Calculated properties

We ran r²SCAN on TlAlV₂O₈ [C2/m] and found that its r2SCAN gap without the coupling is 2.50 eV.
We ran r²SCAN on PbAt₂ [R-3m] and found that its r2SCAN gap without the coupling is 1.90 eV.
We ran r²SCAN on Na₄PdGeO₆ [C2] and found that its r2SCAN gap without the coupling is 2.03 eV.
We ran r²SCAN on SrLaON [R3m] and found that its r2SCAN gap without the coupling is 1.96 eV.
We ran r²SCAN on RbK₂InBr₄ [P2/m] and found that its r2SCAN gap without the coupling is 3.49 eV.
We ran r²SCAN on Ca₃Pb(CO₃)₄ [R32] and found that its r2SCAN gap without the coupling is 4.86 eV.
When NH₄K₅Zn₄Sn₅S₁₇ [I-4m2] is calculated with r²SCAN, the r2SCAN gap without the coupling is 1.93 eV.
We ran r²SCAN on NaAcCr₂O₈ [I-4m2] and found that its r2SCAN gap without the coupling is 2.74 eV.
We ran r²SCAN on CuZnO(AsO₄) [Pnnm] and found that its r2SCAN gap without the coupling is 0.76 eV.
We ran r²SCAN on AgSb₅O₁₃ [Cmcm] and found that its r2SCAN gap without the coupling is 0.97 eV.
We ran r²SCAN on Zn₂GeS₄ [I-42m] and found that its r2SCAN gap without the coupling is 2.95 eV.
We ran r²SCAN on Sb2TeI [R-3m] and found that its r2SCAN gap without the coupling is 0.38 eV.